Compound  Case  Method  Remark  Result
α-cristobalite SiO2(101) surface with 4.9 single silanol groups/nm²  reaction B-O-H* + AlMe3 → B-O-AlMe2* + CH4 (next cycle's ligand exchange; following O-H* + BCl3 → O-BCl2* + HCl and then O-BCl2* + H2O → O-BCl(OH)* + HCl and then O-BCl(OH)* + H2O → O-B(OH)2* + HCl; the grafted B is bonded to one O of the surface), simulation cell of area 1.63 nm²  r2SCAN+rVV10  this method missed its lab check on barriers; other bonds change too  reverse barrier (from the adsorbed products) 2.38 eV
amorphous In-Ga oxide (In:Ga = 1:1)  O atom (neighbours Ga at 1.85 Å (which has 4 O), Ga at 1.88 Å (5 O), In at 2.21 Å (5 O); 3.9 Å from the defect) at an O vacancy (charge +2; the missing O was bonded to 2 In and 1 Ga; nearest metals In at 2.1 Å, In at 2.7 Å, Ga at 3.0 Å, Ga at 3.0 Å and Ga at 3.2 Å), 1 eV broadening, energy scale calibrated to ZnO's measured peak  r2SCAN with half a core hole  not checked against measurements; a learned potential made the glass; includes a lasting rearrangement of the glass  peak cross-section of the O K-edge absorption (1st of 2 peaks) 1.12 Mb; peak cross-section of the O K-edge absorption (2nd of 2 peaks) 1.23 Mb